Computed values

With r²SCAN, we obtain for O-deficient site (V_O) with added H close to the a-HfO2/a-InGa3Zn2O8 interface (0.7 Å into the amorphous InGa3Zn2O8 from interface 1) (remark: one site in one model; one charge is only metastable; the passivant doesn't stay bonded at the defect; its depth differs with its charge; the same calculation in HSE06 missed its lab check) an E(+3/+1) − E_V, with E_V of amorphous InGa3Zn2O8 of 2.18 eV.

Calculations on H_i near the a-Al2O3/a-InGa3Zn2O8 interface (0.1 Å into the amorphous InGa3Zn2O8 from interface 2, bonded to 1 O at charge +1, bonded to 1 Ga + 1 In at charge -1) with TASK (remark: one site in one model; one charge is only metastable; the glass itself may hold the carrier; includes a wider rearrangement of the stack; the same calculation in HSE06 missed its lab check) yield an E(+1/-1) − E_V, with E_V of amorphous InGa3Zn2O8 of 2.95 eV.